{"compound": "Al", "space_group": "Fm-3m", "system": "A step (close-packed, with a square microfacet) on the (111) surface, unreconstructed, one layer high, from the vicinal (112) surface with terraces 6.6 Å wide", "method": "PBEsol", "remark": "such dipoles came out smaller than the few measured ones", "step-edge dipole p_step per unit cell along the step (positive if the work function drops) [D]": -0.052}
{"compound": "gas-phase dissociative electron attachment e⁻ + styrene → C8H7⁻ (SMILES [CH]=Cc1ccccc1) + H", "method": "CCSD(T)//ωB97X-D3(BJ)", "remark": "not checked against measurements", "minimum energy thermochemically required for the reaction at 0 K [eV]": 3.48}
{"compound": "wurtzite-type Al0.75Sc0.25N with lanthanum substituted on 16.7% of the cation sites", "system": "(0001) film at -1% biaxial strain, one quasi-random Al28Sc12La8N48 cell, single domain", "method": "LDA", "remark": "not checked against measurements", "stiffness coefficient C11 [GPa]": 217, "stiffness coefficient C12 [GPa]": 137, "stiffness coefficient C13 [GPa]": 124, "stiffness coefficient C33 [GPa]": 221, "stiffness coefficient C44 [GPa]": 56}
{"compound": "In-Ga-Zn oxide (amorphous, 10:1:1 metal atomic ratio)", "system": "Zn atom (bonded to 4 O at 1.89 to 1.98 Å), defect-free, quenched sample 3", "method": "HSE06 on r²SCAN geometries", "remark": "such values missed their lab check; a learned potential made the glass", "electric quadrupole interaction constant C_Q(⁶⁷Zn) [MHz]": -16.5}
{"compound": "amorphous InGaZnO4", "system": "Zn atom (bonded to 5 O; 3.90 Å from the defect) at an O vacancy (charge 0; the missing O was bonded to 1 In, 1 Ga and 1 Zn; nearest metals Zn at 1.6 Å, Ga at 1.9 Å, In at 1.9 Å, Ga at 2.6 Å and Ga at 3.0 Å)", "method": "HSE06 on r²SCAN geometries", "remark": "such values missed their lab check; a learned potential made the glass", "electric quadrupole interaction constant C_Q(⁶⁷Zn) [MHz]": -33.8}
{"compound": "chlorine-on-oxygen substitutional defect in amorphous indium-gallium-zinc oxide (In:Ga:Zn molar ratio of 1:3:6)", "system": "at an O site originally bonded to Ga at 1.84 Å, Zn at 1.99 Å, Zn at 2.01 Å, Zn at 2.07 Å", "method": "DD-PBE0", "remark": "a learned potential made the glass; not checked against measurements; one site in one model", "(1+/1-) thermodynamic transition level below the conduction band edge [eV]": -0.20}
{"compound": "clean Ru(0001)", "system": "reaction RuO4 → RuO3* + O* at a full inhibitor layer of butyl(dimethylamino)dimethylsilane (bound by SiMe2(nBu)(NMe2) → SiC8H20N* + ½ H2; 1.9 per nm²), 1.57 nm² cell", "method": "r²SCAN+rVV10", "remark": "an unconfirmed saddle; the inhibitors move aside, over an unknown barrier", "Bader partial charge on the reacting O atom in the transition-state structure [e]": -0.98}
{"compound": "Nb", "space_group": "Im-3m", "system": "free-standing 1.52 nm diameter [100] nanowire, 33 atoms per repeat", "method": "r2SCAN", "remark": "magnetic here, unlike the bulk, perhaps spuriously; functionals differ widely on its moments; its moments gain little, and may vanish with more k-points", "maximum atomic magnetic moment [μB]": 0.26, "minimum local magnetic moment (negative if antiparallel to the largest) [μB]": -0.03, "net magnetic moment per 33-atom cell (sum of atomic moments) [μB]": 0.68}
{"compound": "clean IrO2(110)", "system": "etch step Cl2(g) → 2 Cl (each on 1 Ir) (Cl2 breaking its Cl-Cl bond), 1.20 nm² cell", "method": "r²SCAN+rVV10", "remark": "not checked against measurements", "reactant adsorption energy before reaction (negative means binding) [eV]": -1.61, "product energy with respect to the separated reactants [eV]": -4.19}
{"compound": "reaction MoO2(acac)2* → MoO2(CH3C(O)CC(CH3)O)(acac)* + H* on Mo(110) precovered with 9.1 H per nm²", "system": "1.75 nm² cell, acac: acetylacetonate", "method": "optB88-vdW//rev-vdW-DF2", "remark": "the same calculation in rev-vdW-DF2 missed its lab check on clean surfaces' barriers", "barrier height from the adsorbed reactant to the transition state [eV]": 0.71, "transition-state energy relative to the gas-phase reactant [eV]": -4.88, "ΔETS relative to the clean surface (gas-phase reference for both) [eV]": 0.39}
{"compound": "perovskite SrTiO3 with 1 Ti replaced by Hf in a supercell of 4 formula units", "system": "(111) film at -2% biaxial strain, space group P1, pseudocubic axes a ≤ b ≤ c, single domain at 0 K and fixed strain", "method": "PBEsol", "remark": "the same calculation in r2SCAN+rVV10 missed its lab check; a very soft mode makes the permittivity uncertain normal to the film; for one orientation of the dopants; the cell is polar, so this may be a frozen ferroelectric's response; omits the quantum motion that keeps real SrTiO3 non-polar", "lowest principal static k-value": 58.0, "intermediate principal component of the diagonalized static dielectric tensor": 228, "maximum principal static relative permittivity": 570}
{"compound": "monoclinic HfO2", "space_group": "P21/c", "system": "H migration by the interstitial mechanism, path: the lowest for long-range travel within one plane, charge +1", "method": "HSE06", "remark": "a rival form or path lies close; not checked against measurements", "activation volume for migration (positive when the barrier increases with pressure) [Å^3]": 1.1, "∂Em/∂ε_biax in the (001) plane, tensile strain positive [meV/%]": -2, "strain coefficient of the migration energy under uniaxial tension along [100] [meV/%]": 5}